## PtTe₅ (space group P2/m)
r2SCAN results
minimum distance between any two atoms: 2.720 Å

## ordered Mg₀.₂Cd₀.₈Se (space group I-4)
r2SCAN+D3(BJ) results
effective mass of electrons: 0.13 m_0

## LiWF₆ (space group Fm-3m)
r2SCAN+SOC results
remark: doubtful: the average over energy may be far from the value at the Fermi level itself, and can even change the other way
DOS within ~0.4 eV of EF: 0.714 states/eV per atom

## MoVS₂Se₂ (space group Pm), neutral Va_Se (site 1 of 4), 24 atoms per supercell, pure elements as reference
rVV10 results
defect formation energy: 1.62 eV

## Li2PbO3, (010) film, about 14 Å thick, with Zr for the outermost Pb
HISS+SOC results
calculated band gap Eg: 2.60 eV

## ScIn (space group P4/mmm), neutral Sc_In, 32-atom supercell, Sc-rich conditions
PET-OMat-S (machine-learned potential) results
defect formation energy: -0.07 eV

## Sc₃AsTe₂ (space group C2/c)
PBEsol results
compression modulus: 75 GPa

## Y₂SiMoO₈ (space group C2), neutral Moᵢ, 24-atom supercell
LDA results
net magnetic moment of the simulation cell (spin only): 0.003 Bohr magnetons
largest on-site spin moment: 0.463 Bohr magnetons

## Be₂CdSe₃ (space group Fdd2)
PBEsol results
calculated band gap Eg: 2.32 eV

## Rh₂CoSn (space group I4/mmm)
PBEsol results
DOS within ~0.2 eV of EF: 1.022 states/eV per atom
Fermi velocity averaged over the Fermi surface: 2.630 10⁵ m/s
spin polarisation near the Fermi level: -50.38 %
largest on-site spin moment: 1.706 Bohr magnetons

## Ca3Mg2In2, (001) film, about 10 Å thick (on the ordered crystal's own axes)
vdW-DF2 results
work function Φ: 2.94 eV

## (110) MgLaCuZn surface (space group F-43m), thickness t = 12.2 Å
HISS results
calculated band gap Eg: 0.00 eV

## ordered CdS₀.₄Se₀.₆ (space group I-4m2), neutral Cdᵢ, 30 atoms per supercell, pure elements as reference
optB88-vdW results
remark: doubtful: it includes the strain energy of another functional's geometry
defect formation energy: 2.13 eV

## ordered PbSnSe₀.₅Te₁.₅ (space group C2/m)
LDA results
remark: doubtful: the gap is so narrow that the bands may be inverted
hole effective mass mh* harmonically averaged over directions: 0.071 m_0

## ZrTi4Co (space group P4/mmm)
PBEsol results
magnetic moment: 0.04 μB/atom

## Y₄CoCuS₂ (space group Pm)
r2SCAN results
DOS within ~0.4 eV of EF: 0.643 states/eV per atom
mixing enthalpy with respect to Cmcm Y₂CuS and Cmcm Y₂CoS: 40.80 meV/atom

## TiNbMnRu (space group P4mm), Re_Mn, 1 out of 8
r2SCAN+rVV10 results
DOS within ~0.4 eV of EF: 0.319 states/eV per atom

## spinel ZnGa2O4 (space group Fd-3m), As substituting for Ga, 1 in 8
HSE06 results
calculated maximum gap around the Fermi energy: 2.144 eV
calculated occupied-unoccupied gap: 2.144 eV

## ordered MgS₀.₇₅Te₀.₁₂₅Se₀.₁₂₅ (space group I-42m)
r2SCAN results
E_onset (α = 10 μm⁻¹): 4.617 eV
reflectance (589 nm): 13.39 %
refractive index at 589 nm: 2.154
extinction coefficient at 589 nm: 0.000
refractive index at 193 nm: 2.478
extinction coefficient at 193 nm: 1.624

## YMnSi (space group Pnma), neutral Vac_Mn, 24 atoms per supercell, pure elements as reference
HSE06 results
remark: doubtful: it includes the strain energy of another functional's geometry
defect formation energy: 1.14 eV

## Y₃NiIn₅, (10-10) slab, slab thickness of about 13 Å, indexed in the ordered cell, In atoms nearest the surface replaced with Tl
PBEsol results
calculated band gap Eg: 0.00 eV

## tantalum diselenide (space group P-6m2), Ru_Ta (site 1 of 3), 1 out of 16
r2SCAN+D3(BJ) results
remark: doubtful: the cells may differ in a second way, such as a distortion that only some of them made, so their differences needn't come from the stated change
lattice parameter along the a axis: 3.441 Å
lattice constant c: 25.70 Å
relative variation of the volume per atom: -0.315 %

## Cu₂ZrS₃, free-standing 2D crystal
PBEsol results
electron affinity: 4.72 eV

## V₃Ni₂ (space group I4/mmm)
SCAN+rVV10 results
remark: doubtful: it includes the strain energy of another functional's geometry
enthalpy of formation: -0.18 eV per atom

## PdNi₂Si₂ (space group P4/mbm)
r2SCAN results
lattice parameter along the a axis: 6.544 Å
lattice constant c: 2.777 Å
density ρ: 7.819 g/cm^3
mean NN distance: 2.380 Å
average distance between Ni and its 13 nearest neighbours: 2.605 Å

## NiWO4 (space group P21/c), (010) surface, 9.3 Å film
HSE06 results
ionization potential (IP): 8.57 eV

## Sr₆TiMnSn₂O₁₄ (space group Amm2)
HSE06 results
effective mass of electrons: 0.47 m_0

## V₂W₂CN₃ (space group Fmm2), O_N (next to 4 V and 2 W), 1 out of 9
HSE06 results
substitutional energy: -0.24 eV

## (311) NbRh₃ surface (space group Pm-3m), thickness t = 5.8 Å
PBEsol results
DOS within ~0.2 eV of EF: 1.110 states/eV per atom

## Tl3OAt (space group P63/mmc)
r2SCAN+D4 results
enthalpy of formation: -0.74 eV per atom

## (110) Co₄NiIn₅ surface (space group P4/mmm), thickness t = 6.5 Å
r2SCAN results
remark: doubtful
surface energy σ: 0.98 J/m²

## NiIn3 (space group P42/mnm), (100) surface, 13.5 Å film
HSEsol results
remark: doubtful: it includes the strain energy of another functional's geometry
surface energy σ: 0.92 J/m²